Calculated properties

When AlB2-type NbB2 is calculated with hybrid DFT (HSE06), the density of states within about 0.2 eV of the Fermi energy is 0.283 states/eV per atom and the mean Fermi speed is 9.850 10⁵ m/s.
We ran DFT (r2SCAN) on MgTi2Mo in P4/mmm and found that its atomic volume is 17.7 Å³ per atom.
When cubic RhCo7 in Fm-3m is calculated with DFT (PBEsol), the second-order elastic constant C44 is 163.9 GPa, the maximum site-projected spin moment is 1.823 Bohr magnetons, the Poisson's ratio (Hill) is 0.288, the polycrystalline longitudinal sound velocity is 6.328 km/s, the vt (polycrystal) is 3.455 km/s and the Debye temperature from elastic constants is 516.7 K.
When cubic CsLuRuH6 in F-43m is calculated with HSEsol+SOC, the calculated VBM–CBM gap is 2.90 eV.